Simulation summary

PBE run on Ba2SrCaZr4O12 (I4/mmm) finished: density = 5.404 g/cm³, mean distance to the nearest neighbour = 2.257 Å, lattice constant a = 5.930 Å, lattice constant c = 16.77 Å, mean distance from Sr to its 12 nearest neighbours = 2.934 Å, mean distance from Ca to its 12 nearest neighbours = 2.926 Å
PBEsol run on AlAs (Imm2), Pb atom occupying an Al lattice site, biaxial ε_∥ = -1.5% on (110), doping level 1/16 (remark: doubtful: the moment doesn't fit the electron count, so bands are partly filled on this k-mesh) finished: net spin moment of the cell = 0.541 μB, largest spin moment on one atom = 0.057 μB